Computed values

With CCSD(T)//PBE0-D3(BJ), we obtain for the gas-phase reaction Rh(MeCp)(chd) + NH3 → Rh(NH2)(chd) + MeCpH (chd: 1,3-cyclohexadiene) (remark: not checked against measurements) a reaction enthalpy at 298 K of 209.3 kJ/mol. With PBEsol ΔSCF on r²SCAN geometries, we obtain for Hf substituting for Mg in MgO (charge +2, atom: Mg with 6 O at 2.04 to 2.17 Å, 3.1 Å from the defect) (remark: such values missed their lab check, which had only other elements; the frozen core may make Mg's shifts 10 to 20% too large) a core-level Mg 2p binding-energy shift (relative to the perfect crystal) of 0.88 eV. With LDA on r²SCAN+rVV10 geometries, we obtain for a free-standing (010) film of 6 cation layers cut from polar orthorhombic (Pca21) HfO2 (polar axis c, with 1 H2O taken up on each face per 26 Å² cell) (remark: not checked against measurements) an energy relative to the bulk monoclinic (P21/c) phase and free H2O at 0 K of 246.4 meV per cation and an energy of the crystal that it was cut from relative to the bulk monoclinic (P21/c) phase of 48.6 meV per cation. With LAK on r²SCAN geometries, we obtain for an O atom (bonded to 2 In and 1 Ga; 3.88 Å from the defect) at an O vacancy (charge +2; the missing O was bonded to 2 Ga and 1 Zn; nearest metals Ga at 1.9 Å, Zn at 1.9 Å, Ga at 2.0 Å, Zn at 3.2 Å and Zn at 3.3 Å) in a-InGaZnO₄ (cooling rate 3 K/ps) (remark: such values missed their lab check; a learned potential made the glass) a quadrupole coupling C_Q of ¹⁷O of 4.94 MHz. With ωB97M-V/SMD//B3LYP-D4, we obtain for the wet-etch step in which aqueous HF₂⁻ cleaves Ge(OH)₃-Cl at the Ge-Cl bond (3 further explicit waters, etchant at 1 mol/L, associative path) (remark: this method missed its lab check; the change with temperature is unreliable) a Gibbs energy barrier at 80 °C (largest rise from the reactants or any minimum reached first) of 26.6 kJ/mol and a log10 of the Eyring rate per bond in s⁻¹ (80 °C, 1 mol/L of etchant) of 8.9. Calculations on a shorted capacitor of tetragonal (P4mm) KNbO3 (001) between SrO-ended SrMoO3(001) electrodes (17 cation planes thick, ending in NbO2, cubic perovskite SrMoO3 strained to fit the film, abrupt single-domain model, planes counted from the interface that the polarization points away from) with r²SCAN+rVV10 (remark: not checked against measurements) yield a mean cation Bader charge in cation plane 7 of 2.84 e, a mean cation Bader charge in cation plane 8 of 0.83 e, a mean cation Bader charge in cation plane 9 of 2.82 e, a mean cation Bader charge in cation plane 10 of 0.83 e, a mean cation Bader charge in cation plane 11 of 2.81 e and a mean cation Bader charge in cation plane 12 of 0.83 e. Calculations on the gas-phase dissociative ionization e⁻ + SiCl3(OSiMe3) → SiCl2(OSiMe3)⁺ + Cl + 2 e⁻ with B2GP-PLYP-D3(BJ)//ωB97X-D3(BJ) (remark: not checked against measurements) yield a thermochemical threshold energy at 0 K of 11.68 eV. Calculations on an O atom (neighbours Ga at 1.82 Å (which has 5 O), Ga at 1.84 Å (4 O), Ga at 1.89 Å (4 O); 3.07 Å from the defect) at an O vacancy (charge +2; the missing O was bonded to 3 Ga; nearest metals Ga at 2.2 Å, Ga at 2.4 Å, Ga at 2.7 Å, Ga at 3.4 Å and Ga at 3.5 Å) in non-crystalline Ga₂O₃ (1 eV broadening, energy scale calibrated to ZnO's measured peak) with r²SCAN with a full core hole (remark: such values missed their lab check; a learned potential made the glass) yield an onset of the O K-edge absorption (where the cross-section reaches 0.25 Mb) of 533.29 eV, a centroid of the O K-edge absorption (over 528 to 548 eV) of 538.93 eV, a peak energy of the O K-edge absorption (1st of 2 peaks) of 535.2 eV and a peak energy of the O K-edge absorption (2nd of 2 peaks) of 537.1 eV. Calculations on the reaction SiCl2(g) → SiCl2* (addition to dangling bonds; the Si atom bridges the two sites) at the two atoms of one dimer (bare Ge and bare Ge) on Ge(001)-(2×1):H surface, apart from the reacting sites (2.56 nm² cell) with r²SCAN+rVV10 (remark: not checked against measurements; one of the step's bonds has already formed) yield an adsorption energy before reaction (negative if bound) of -1.42 eV. With HSE06 ΔSCF, we obtain for an O atom (bonded to 2 Si at 1.57 to 1.81 Å with an angle of 158°; 2.2 Å from the defect's centre; 2.1 Å into the amorphous SiO2 from the interface) at interstitial H (charge -1; 3.8 Å into the amorphous SiO2 from the interface) in a stack of (001)Si/SiO₂ structure (model no. 2) (remark: atoms' shifts narrowly missed their lab check; one small model of the interface) a core-level O 1s binding-energy shift (relative to the mean line inside the amorphous SiO2 without the defect) of -2.61 eV. Calculations on CF₂ on mono-F-terminated Si(100)-(2×1), both dimer atoms carrying one F each (coverage 0.85 per nm², intact) with r²SCAN+rVV10 (remark: at best metastable, as a reacted form is lower in r2SCAN+rVV10) yield a shortest nonbonded distance from adsorbate C to surface Si of 3.44 Å and a largest change in C-F bond length on adsorption of -0.012 Å. Calculations on the gas-phase ion-pair formation e⁻ + Si(NH2)(OMe) → Si(NH2)⁺ + OCH3⁻ + e⁻ with r²SCAN-D4//ωB97X-D3(BJ) (remark: not checked against measurements) yield a thermochemical threshold energy at 0 K of 9.97 eV. With r²SCAN+rVV10, we obtain for Hf₀.₅Zr₀.₅O₂ + 6.25 at.% Y (cation basis), orthorhombic Pbca, antipolar, with 1.56% of O sites empty to balance the dopant charge (clamped to the polar phase's (001) plane at +1% biaxial strain, in its own lowest orientation, one quasi-random Hf15Zr15Y2O63 cell) an effective coordination number of O of 3.4 and a mean bond length of O of 2.147 Å. With transition-state theory on ωB97M-V//r²SCAN+rVV10, we obtain for the reaction [C2H3O2]* + Ru(tmm)(CO)3 → [C2H3O2]Ru(tmm)(CO)2* + CO (Ru(tmm)(CO)3 = tricarbonyl(trimethylenemethane)ruthenium) at a full inhibitor layer of acetic acid (bound by AcOH + OH* → C2H3O2* + H2O; 3.9 per nm²), less one molecule per cell, on amorphous Ta2O5 with 4.7 OH per nm² (1.27 nm² cell, gas at 10 Pa) (remark: not checked against measurements; from a constrained structure, not a true saddle; one patch of a glass that a learned potential made; the slab has a lower form; with estimated vibrations) a log10 of the net rate per site in s⁻¹, ignoring competing reactions (150 °C) of -9.5, a log10 of the net rate per site in s⁻¹, ignoring competing reactions (250 °C) of -7.7 and a log10 of the net rate per site in s⁻¹, ignoring competing reactions (350 °C) of -6.6. With harmonic transition-state theory on RPBE//rev-vdW-DF2, we obtain for AlH* → Al* + H* on Al-terminated RuAl(100) a log10 of the forward rate constant in s⁻¹ (200 °C) of 5.2, a log10 of the forward rate constant in s⁻¹ (300 °C) of 6.5, a log10 of the forward rate constant in s⁻¹ (400 °C) of 7.5 and a log10 of the backward rate constant in s⁻¹ (300 °C, per site at unit coverages) of 8.7. Calculations on the second intermediate in the aqueous cleavage of the Si-O bond of Si(OSiH3)2(NH2)-OSiH3 (a cluster model of silicon oxynitride) by acid hydrolysis with H3O⁺ (3 further explicit waters, etchant at 1 mol/L, associative path; at this point: adduct) with B3LYP-D4/C-PCM yield a Si-O distance (bond to the leaving group) of 1.754 Å. With ωB97M-V//r²SCAN+rVV10, we obtain for the reaction C2H4(g) → C2H4* (addition to dangling bonds; one C atom bonds to each site) at two neighbouring atoms of a step's edge (bare C and bare C) on stepped 4H-SiC(0001) surface with bilayer steps, H-terminated except at the reaction site (2.62 nm² cell) (remark: r2SCAN+rVV10 missed its lab check on barriers; a spin crossing wasn't calculated; a structure isn't fully relaxed; its electronic state is in doubt) an activation barrier (from the adsorbed state) of 0.45 eV, a transition-state energy (relative to the separated reactants) of 0.16 eV, a reverse barrier of 3.71 eV and an overall barrier (largest rise from any state to a later one) of 0.45 eV. With r²SCAN, we obtain for an O atom (bonded to 4 Zn; 3.86 Å from the defect) at interstitial H (charge -1; as a hydroxyl; nearest metals Zn at 2.2 Å, Zn at 2.7 Å, In at 2.7 Å, Zn at 2.7 Å and Zn at 2.8 Å) in amorphous In-Ga-Zn oxide (In:Ga:Zn = 1:1:4) (remark: not checked against measurements; a learned potential made the glass; it may ionize in a larger cell; metals trap two of the electrons, and in HSE06 such forms are almost never as stable as charge +1; without the cell's charged background, about 0.2 eV higher per unit of positive charge; with the core hole its sign may differ) an initial-state O 1s binding-energy shift (relative to its element's mean in the defect-free film) of 0.00 eV and an initial-state O 1s binding-energy shift (relative to the same atom without the defect) of 0.03 eV. With PBEsol on r²SCAN+rVV10 geometries, we obtain for the short-circuited Zr/wz-GaN/Zr heterostructure with all layers (0001)-oriented (8 cation planes thick, hcp Zr strained to fit the film, single domain) (remark: not checked against measurements; an electrode reconstructed; an interface reacted) an out-of-plane electric field in the film (negative if it opposes the polarization) of 6.5 MV/cm. With harmonic transition-state theory on rev-vdW-DF2, we obtain for the reaction POF3* → PF2O* + F* on Ir(111) (remark: this method missed its lab check on barriers) a log10 of the forward rate constant in s⁻¹ (200 °C) of 9.0, a log10 of the forward rate constant in s⁻¹ (300 °C) of 9.7, a log10 of the forward rate constant in s⁻¹ (400 °C) of 10.2, a log10 of the backward rate constant in s⁻¹ (300 °C, per site at unit coverages) of 3.7 and a log10 of the reaction probability per collision from the gas (300 °C) of -3.9. Calculations on an O atom (bonded to 1 In and 3 Zn at 1.95 to 2.25 Å) in amorphous In-Ga-Zn-O (In:Ga:Zn = 3:1:2) (defect-free, quenched sample 1) with LAK on r²SCAN geometries (remark: such values missed their lab check; a learned potential made the glass) yield a quadrupole coupling C_Q of ¹⁷O of 1.43 MHz. Calculations on the ZnF + H channel of gas-phase ZnHF dissociation with r²SCAN-D4//ωB97X-D3(BJ) (remark: not checked against measurements) yield a bond dissociation energy at 0 K of 3.41 eV. With PBEsol ΔSCF on r²SCAN+rVV10 geometries, we obtain for an Al atom (bonded to 3 C, and to 3 Rh of the surface) of intact adsorbed AlMe3 on bare Rh(111) (coverage 1.01 per nm²) (remark: not checked against measurements) a core-level Al 2p3/2 binding-energy shift (relative to Al bonded to 3 C in gaseous AlMe3, after adding the adsorbate-free surface's work function) of -1.35 eV. Calculations on O interstitial in an amorphous In-Ga mixed oxide (In:Ga = 1:1 by moles of metal) (charge 0, as a peroxide ion, with O bonded to In at 2.17 Å, In at 2.19 Å, and O bonded to Ga at 1.96 Å, Ga at 2.20 Å, In at 2.29 Å) with r²SCAN (remark: a learned potential made the glass) yield a O-O bond length of 1.471 Å, a highest harmonic wavenumber of the defect's atoms, with the host held of 905 cm-1 and a mean Bader charge of that O of -0.73 e.